* In$_{3}$Pd$_{2}$Sc$_{3}$ [P$\bar{6}$2m]: r2SCAN cell length a 7.432 Å, unit-cell parameter c 3.395 Å
* Al5As3Se3 [Pm]: r2SCAN cell length a 3.951 Å, lattice parameter b 11.84 Å, unit-cell parameter c 5.660 Å
* AgNiTe$_{2}$ [R$\bar{3}$m]: r2SCAN cell length a 3.811 Å, unit-cell parameter c 20.69 Å
* α-SrSiO3 [C2/c], Sc substituting for Sr (site 1 of 2), 1 in 6: r2SCAN cell length a 11.94 Å, lattice parameter b 7.105 Å, unit-cell parameter c 10.90 Å, average bond length at the dopant site (8 nearest neighbors) 2.521 Å, lattice volume change on a per-atom basis -3.336 %
* Cd3HgSeTe3 [Cm]: HSE06 cell length a 15.15 Å, lattice parameter b 4.578 Å, unit-cell parameter c 7.906 Å, mass density 6.149 g cm⁻³, mean nearest-neighbour distance 2.752 Å, angle β between the conventional lattice vectors a and c 100.2 degrees
* Cs2MnCl6 [Fm-3m]: HSE06 cell length a 10.45 Å, mass density 3.106 g cm⁻³, mean nearest-neighbour distance 2.599 Å, closest atom–atom distance 2.282 Å [expt.: a = 10.17 Å (K2PtCl6 type, X-ray powder diffraction)]
* Sc$_{2}$Zn$_{2}$Zr$_{3}$ [R3m], Au$_{Zn}$ center (next to 4 Sc, 3 Zn and 4 Zr), 1 in every 8 substituted: r2SCAN cell length a 4.829 Å, unit-cell parameter c 21.61 Å, average bond length at the dopant site (11 nearest neighbors) 3.040 Å, lattice volume change on a per-atom basis 0.374 %
* Sc6Ga2N [Fm-3m]: r2SCAN cell length a 8.775 Å, mass density 4.160 g cm⁻³, mean nearest-neighbour distance 2.369 Å, closest atom–atom distance 2.160 Å